Computed values

compound	system	method	remark	result
bare Ru(0001)	tricarbonyl(trimethylenemethane)ruthenium adsorbed on a full inhibitor layer of octylphosphonic acid (bound by OctPO3H2 → PC8H18O3* + ½ H2; 5.7 per nm²), 1.57 nm² cell	r2SCAN+rVV10	-	minimum interatomic distance between C of the adsorbed molecule and H of the inhibitor layer 2.72 Å; Ru height of the precursor above the pristine layer's top heavy atom 2.9 Å; adsorbate net charge from Bader analysis -0.01 e
bare TiN(100)	reaction [C5H9O2]* + Mo(CO)6 → [C5H9O2]Mo(CO)5* + CO at a full inhibitor layer of pivalic acid (bound by tBuCOOH → C5H9O2* + ½ H2; 3.9 per nm²), 1.78 nm² cell	rev-vdW-DF2//r2SCAN+rVV10	not checked against measurements; from a constrained structure, not a true saddle; its electronic state is in doubt; the reference layer relaxed to a lower form	Ea from the adsorbed state 5.80 eV
germanium (100) surface, 2×1 dimer reconstruction, with one hydrogen atom on each dimer atom	reaction Ge-H* + MoF6 → Ge-MoF5* + HF, 1.28 nm² cell	HSE06-D3(BJ)//r2SCAN+rVV10	r2SCAN+rVV10 missed its lab check on barriers; the path was followed in a higher electronic state	transition-state energy relative to the separated reactants 0.79 eV
bare W(110) surface	tricarbonyl(cycloheptatriene)molybdenum adsorbed on a full inhibitor layer of butanethiol (bound by BuSH → C4H9S* + ½ H2; 6.1 per nm²), 1.48 nm² cell	optB88-vdW//r2SCAN+rVV10	not checked against measurements; its electronic state is in doubt	non-dissociative adsorption energy (negative if bound) -0.57 eV